Simulation summary

Task: estimate the r2SCAN on r2SCAN+rVV10 geometries result for a Cl atom (bonded to Si; Cl-Si 2.03 Å; one of 4 alike) of intact adsorbed Si2Cl6 on amorphous Al2O3 with 7.2 OH per nm² (coverage 0.90 per nm²) (remark: one small patch, and a learned potential made the glass; the surface is metastable, as it has a lower form; a bond of the surface opens).
Answer: net Bader charge of the chlorine atom in the ground state -0.73 e, q_Bader(Cl) with the core hole (hole charge included) 0.03 e, Bader electrons gained by the adsorbate upon core-hole creation (overestimates the charge transfer) 0.08 and initial-state Cl 2p3/2 CLS range over like atoms (max − min) 0.25 eV

Task: estimate the PBE0-D3(BJ)//ωB97X-D3(BJ) result for the gas-phase DEA pathway from CuCl(OH₂) to Cl plus a Cu(OH₂)⁻ ion consisting of weakly bound subunits (remark: not checked against measurements).
Answer: 0 K thermochemical threshold energy 3.24 eV

Q: What does HSE06 on r2SCAN+rVV10 geometries give for orthorhombic Pca2_1 HfO₂ doped with Sn on 3.12% of the cation sites, with uncompensated vacancies on 1.56% of the O sites (stress-free, one quasi-random Hf31SnO63 cell, uniform polarization reversal with oxygen crossing the cation planes, through Pbcm)?
A: The computed band-gap energy (at the transition state) is 4.07 eV.

Task: estimate the r2SCAN on r2SCAN+rVV10 geometries result for a surface Si atom (bonded to 3 O, and to O of the adsorbate; 2.0 Å below the adsorbate-free surface's top heavy atom) beside reacted 2,2,6,6-tetramethyl-3,5-heptanedione (enol) (turned into C12H23O2 (with CH3 from the slab, on Si)) on amorphous SiO₂ with 4.1 Si-CH₃ groups/nm² (coverage 0.34 per nm²) (remark: one small patch, and a learned potential made the glass; other products may be lower).
Answer: net Bader charge of the silicon atom in the ground state 3.23 e and q_Bader(Si) with the core hole (hole charge included) 3.49 e

Task: estimate the ωB97M-V/SMD//B3LYP-D4 result for the intermediate in the aqueous cleavage of the Si-H bond of SiH(GeH3)F-H (a cluster model of SiGe) by HF (3 further explicit waters, etchant at 1 mol/L, associative path; at this point: adduct).
Answer: WBI of the Si–H bond to the leaving group 0.90, IAO-derived charge of the silicon center 1.00 e and IAO charge on the leaving H -0.20 e

Q: What does HSE06 on r2SCAN geometries give for a Ga atom (with a share of the trapped electrons; neighbours O at 1.81 and 1.94 Å; H at 1.82 Å; nearest metal In at 2.61 Å; 1.72 Å from the defect) at an O vacancy holding one H (charge -1; as H on metal; the missing O was bonded to 2 Ga and 1 Zn; nearest metals Ga at 1.7 Å, Ga at 1.8 Å, Zn at 3.1 Å, Zn at 3.3 Å and In at 3.4 Å) in low-density a-InGaZnO₄ (ρ = 5.24 g/cm³) (remark: such values missed their lab check; a learned potential made the glass; metals trap two of the electrons, and in HSE06 such forms are almost never as stable as charge +1)?
A: The nuclear quadrupole coupling constant C_Q of ⁷¹Ga is -34.5 MHz and the electric field gradient asymmetry parameter is 0.82.

Task: estimate the DFT-LDA result for a rutile TiO₂ supercell (8 formula units) with 1 Ge substituting for Ti ((110) film at 0% biaxial strain, space group C2/m, the ideal rutile cell's axes a ≤ b) (remark: not checked against measurements; for one orientation of the dopants).
Answer: unit cell parameter a 4.533 Å, lattice parameter b 4.533 Å, unit-cell edge length c 2.916 Å, V/f.u. 29.95 Å³ and maximum absolute deviation of the lattice angles α, β, γ from 90° 0.1 °

Task: estimate the r2SCAN+rVV10 result for one Ne atom in borophosphosilicate glass with three B and two P to 14 Si (modelled as Si28B6P4O75) (at one cell's bottleneck, in a ring of 5 Si, 3 B, 1 P and 9 O atoms, centred 1.92 Å from the nearest atom of the undisturbed glass, closest contact Ne to B 2.30 Å, at the transition state) (remark: the glass is a bond-switching model; the top is approximate, as no saddle converged).
Answer: highest harmonic frequency from the guest-only partial Hessian 290 cm⁻¹ and 2nd highest guest harmonic frequency in the frozen-host approximation 190 cm⁻¹

Q: What does HSE06 hybrid DFT give for interstitial Se inside the layer in free-standing monolayer 2H-WSe2 (remark: the same atoms are lower as another defect; such sites, shapes and spins missed their lab check)?
A: The net spin polarization N_↑ − N_↓ in the +2 charge state is 0.0 Bohr magnetons, the net spin polarization N_↑ − N_↓ in the +1 charge state is 1 Bohr magnetons and the net spin polarization N_↑ − N_↓ in the 0 charge state is 2 Bohr magnetons.

Task: estimate the r2SCAN meta-GGA result for Li_C in cubic diamond (carbon) (in its lowest form at each charge) (remark: the spin is unsure).
Answer: (0/+) defect level above the top of the valence band 0.51 eV, pressure coefficient of ε(+1/0) − E_V 1 meV/GPa and pressure coefficient of the (+1/0) transition level relative to the conduction band, as depth below the CBM 4 meV/GPa

Q: What does r2SCAN meta-GGA give for Gd on Mg's site in MgO (Fm-3m)?
A: The Bader charge on Gd for defect charge state q = +1 is 2.05 e.

Q: What does DD-PBE0 on HSE06 geometries give for the B_Si-Feᵢ complex in diamond cubic silicon (charge 0, spin 3/2, about C3v symmetry, nucleus: Si with 4 Si at 2.36 to 2.39 Å and 1 Fe at 2.81 Å, 2.81 Å from the atom with the most spin, mean of 3 alike)?
A: The local spin population from Voronoi analysis is -0.008 electrons.

Task: estimate the ωB97M-V/SMD//B3LYP-D4 result for the aqueous cleavage of the Si-C bond of Si(CH2SiH3)(OH)2-CH2SiH3 (a cluster model of SiC or SiCO) by water (helped by H2PO4⁻) (3 further explicit waters, etchant at 1 mol/L, dissociative path) (remark: this method missed its lab check; no saddle was found, so a constrained structure stands in for it).
Answer: Gibbs energy at 25 °C of the 2nd TS (Si–O bond formation, 3 hydrogen transfers) minus that of the separated reactants 113.0 kJ mol⁻¹

Q: What does harmonic transition-state theory on optB88-vdW//rev-vdW-DF2 give for the surface dissociation step CH₃CHO* + * → CH₃CO* + H* on Co/Si-terminated CoSi₂(110) (remark: the same calculation in rev-vdW-DF2 missed its lab check on barriers)?
A: The log₁₀ of the forward rate constant k_f (s⁻¹) at 200 °C is 5.4, the log₁₀ of the forward rate constant k_f (s⁻¹) at 300 °C is 6.7, the log₁₀ of the forward rate constant k_f (s⁻¹) at 400 °C is 7.7, the log10(k_rev/s⁻¹) at 300 °C, per site at unit coverages is 9.5 and the log10 of the reactive sticking probability at 300 °C is 0.0.

Q: What does RPBE on rescaled r2SCAN geometries give for the V_Ni–O complex in nickel monoaluminide (Pm3̄m) (remark: not checked against measurements)?
A: The base-10 logarithm of the number of vacancies per host atom needed to bind half of the oxygen atoms at 100 °C is -18.1, the base-10 logarithm of the number of vacancies per host atom needed to bind half of the oxygen atoms at 400 °C is -9.8 and the base-10 logarithm of the number of vacancies per host atom needed to bind half of the oxygen atoms at 800 °C is -6.0.

Task: estimate the r2SCAN-D4/SMD//B3LYP-D4 with 12 explicit outer waters result for the reaction [FeCl₂(H₂O)₄] ⇌ [FeCl₂(OH)(H₂O)]⁻ + 2 H₂O + H⁺ in aqueous solution (remark: the same calculation in ωB97M-V/SMD missed its lab check; the method's mean absolute error on like measurements is 2.6 log units).
Answer: −log₁₀ K_a (T = 25 °C) 8.1

Q: What does DFT (PBEsol) give for Mn_Ru in B2 ruthenium aluminide (Pm3̄m) (remark: not checked against measurements)?
A: The relaxation volume ΔV_rel is 0.3 Å³, the on-site magnetic moment of the solute is 2.8 Bohr magnetons, the defect-induced magnetic moment change ΔM is 2.6 Bohr magnetons, the dE_f/dε for biaxial strain in the (001) plane, tension positive is -4 meV/% and the ∂E_form/∂ε for [100] uniaxial loading with free lateral relaxation, tensile strain positive is -1 meV/%.

Task: estimate the LC-ωPBE-D3(BJ)/SMD//B3LYP-D4 result for the aqueous cleavage of the Sn-O bond of Sn(OH)3-OSn(OH)3 (a cluster model of SnO2) by HF with H3O⁺ (3 further explicit waters, etchant at 1 mol/L, its parts already together, a path on which the metal first binds the new group) (remark: this method missed its lab check; the change with temperature is unreliable; the metal has fewer neighbors than in many solids, so may react far more easily than its film; the metal may hold too few waters; ωB97M-V's barriers on metals are below measured ones; forms with a further bridge, which can be much lower, were left out).
Answer: per-bond log10 TST rate (rate in s⁻¹) for 1 M preassociated etchant at T = 80 °C 6.2

Q: What does r2SCAN meta-GGA give for a regular Hf-O bond near the interface of amorphous HfO2 on amorphous SiO2 (2.1 Å into the amorphous HfO2 from interface 1, total charge 0, reaction: among the atoms of Hf-O + NH3, a step that breaks Hf-O, Hf-O, Hf-O, Hf-O, Hf-O, Hf-O, Hf-O and N-H and forms Hf-O, Hf-N, Hf-O and O-H) (remark: one path at one site in one model; a more direct path may be much lower; an end point may not be fully relaxed; more than one step, with one saddle converged; only H's modes are counted, with one too many at the saddle; not checked against measurements)?
A: The ZPE(TS) − ZPE(initial state), H isotope is -0.038 eV, the ΔZPE of the forward barrier for D is -0.027 eV, the change in reverse barrier height due to zero-point energy, H case is 0.002 eV, the ZPE(transition state) − ZPE(final state) for deuterium is 0.001 eV, the zero-point energy of the products minus that of the reactants, with hydrogen is -0.039 eV and the ZPE(final state) − ZPE(initial state), D isotope is -0.028 eV.

Q: What does LAK on r2SCAN geometries give for an H atom (of a hydroxyl; nearest O at 0.970 and 2.48 Å; its O has Zn at 1.95 Å (which has 4 O), Zn at 1.95 Å (4 O), Zn at 2.35 Å (4 O)) at interstitial H (charge +1; as a hydroxyl; nearest metals Zn at 2.3 Å, Zn at 2.4 Å, Zn at 2.5 Å, Zn at 2.8 Å and Zn at 3.2 Å) in amorphous gallium zinc oxide with an atomic Ga:Zn ratio of 1:1 (remark: such values missed their lab check, which had only other elements; a learned potential made the glass)?
A: The quadrupolar coupling C_Q(²H) is 0.287 MHz and the electric field gradient asymmetry parameter is 0.04.

Q: What does transition-state theory with Eckart tunneling on ωB97M-V//ωB97X-D3(BJ) give for the gas-phase reaction Si(CH3)3(NHSi(CH3)3) + Si(NH2)4 → Si(CH3)3(NHSi(NH2)3) + Si(CH3)3(NH2) (second reactant: a molecular model of an amino group; surface modeled: silicon nitride) (remark: not checked against measurements)?
A: The log10 k at 100 °C (high-pressure limit, k in cm³ molecule⁻¹ s⁻¹) is -39.1, the log10 k at 200 °C (high-pressure limit, k in cm³ molecule⁻¹ s⁻¹) is -34.3, the log10 k at 300 °C (high-pressure limit, k in cm³ molecule⁻¹ s⁻¹) is -31.2 and the log10 k at 400 °C (high-pressure limit, k in cm³ molecule⁻¹ s⁻¹) is -29.0.

Task: estimate the TASK on r2SCAN geometries result for sulfur-doped InP (F-43m) with a dopant concentration of 7.3×10²⁰ atoms/cm³ (3.7% of the phosphorus replaced) (periodic array of neutral dopants, at the undoped r2SCAN+rVV10 lattice, no spin-orbit coupling) (remark: the same calculation in HSE06 missed its lab check).
Answer: computed band gap change of the undoped host at the same electron concentration in a jellium background -0.026 eV

Q: What does DFT-LDA give for the polar o-phase of HfO₂ (Pca2₁) ((111) film at +2% biaxial strain, uniform polarization reversal through the tetragonal structure) (remark: not checked against measurements; the tetragonal structure is no minimum here, so the path may pass by others)?
A: The activation barrier for ferroelectric switching is 64.2 meV per formula unit and the P_s = ΔP/2 along the c axis is 52.0 μC/cm2.

Task: estimate the RPBE//rev-vdW-DF2 result for the reaction Rh(acac)2* → Rh(CH3C(O)CHC(CH2)O)(acac)* + H* on Rh(211) (acac: acetylacetonate).
Answer: forward activation barrier from the adsorbed reactant 0.61 eV

Task: estimate the PBE0-D3(BJ) result for the gas-phase reaction WCl5(OH) → WCl4(OH) + Cl.
Answer: W-Cl internuclear distance to the outgoing ligand in the undissociated reactant 2.328 Å, total Wiberg-Mayer bond index to the leaving ligand 0.83, relaxed force constant of the cleaved bond, before cleavage 173 N/m, q_Bader(LG), reactant (LG = leaving group) -0.50 e and vertical electronic dissociation energy (unrelaxed fragments) 316 kJ mol⁻¹

Q: What does r2SCAN-D4//ωB97X-D3(BJ) give for the gas-phase atomization of BF to B + F (remark: not checked against measurements)?
A: The bond cleavage energy at 0 K is 7.72 eV.

Task: estimate the r2SCAN meta-GGA result for Mo-terminated A15 Mo3Al(111) with a flat, clean surface (primitive surface cell).
Answer: surface interlayer relaxation Δd_12/d_0 (negative for contraction) -32.5 %

Q: What does r2SCAN+rVV10 give for a freestanding (111)-oriented monoclinic Hf₀.₅Zr₀.₅O₂ (P21/c) thin film with a thickness of 8 cation layers (Hf and Zr in alternate planes, bare) (remark: not checked against measurements)?
A: The average metal–oxygen bond distance for surface O bonded to 2 cations is 2.00 Å, the average net atomic charge (Bader) of surface oxygen with 2 cation neighbors is -1.26 e, the average metal–oxygen bond distance for surface O bonded to 3 cations is 2.15 Å, the average net atomic charge (Bader) of surface oxygen with 3 cation neighbors is -1.33 e, the average metal–oxygen bond distance for surface O bonded to 4 cations is 2.21 Å and the average net atomic charge (Bader) of surface oxygen with 4 cation neighbors is -1.35 e.

Q: What does r2SCAN-D4//ωB97X-D3(BJ) give for the product complex (PC) of MoO₂Br₂(g) + SiH(NH₂)₃(g) → MoH(O)₂Br(g) + SiBr(NH₂)₃(g) (singlet; second reactant: a molecular model of a hydride on nitride; surface modeled: silicon nitride) (remark: not checked against measurements)?
A: The H(298 K) − ΣH(free reactants, 298 K) is -67.6 kJ mol⁻¹.

Q: What does r2SCAN with spin–orbit coupling + Boltzmann transport give for CuAuSn (I4/mmm) (remark: the same calculation in r2SCAN missed its lab check)?
A: The ρ_ph along the a axis at 373 K is 12.7 micro-ohm cm, the ρ_c(373 K), phonon-limited is 22.7 micro-ohm cm and the directionally averaged electron-phonon resistivity at 373 K is 14.9 micro-ohm cm.

Task: estimate the r2SCAN with a full core hole result for an O atom (of a hydroxyl; neighbours Ga at 1.87 Å (which has 4 O), Zn at 1.98 Å (4 O); H at 0.987 Å; 0.99 Å from the defect) at interstitial H (charge +1; as a hydroxyl; nearest metals Zn at 2.4 Å, Ga at 2.4 Å, In at 2.4 Å, Ga at 2.8 Å and In at 2.8 Å) in amorphous indium gallium zinc oxide with an atomic ratio of In:Ga:Zn = 1:2:1 (remark: such values missed their lab check; a learned potential made the glass).
Answer: O K-edge absorption onset shift relative to the same atom without the defect 1.76 eV and O K-edge absorption centroid shift relative to the same atom without the defect 0.98 eV

Q: What does r2SCAN with HSE06 band edges give for Zr on Al's site in α-AlF3 (R-3c) (remark: this method missed its lab check on levels)?
A: The zero-phonon transition energy for hole capture by the q = 0 defect is 7.56 eV, the lattice relaxation energy for hole capture by the 0 charge state is 1.46 eV, the mean phonon energy ħω for hole capture at q = 0 is 81 meV, the lower limit of the Huang-Rhys parameter for hole capture at q = 0 is 18.1, the classical energy barrier for hole capture by multiphonon emission at charge 0 is 6.40 eV and the emission linewidth at 300 K for hole capture by the 0 charge state is 0.84 eV.